| Formula | Space group | Method | GH [GPa] | E_VRH [GPa] |
|---|---|---|---|---|
| Mo4S3Se2Te3 | Cm | PBE+D3(BJ) | 38.26 | 92.59 |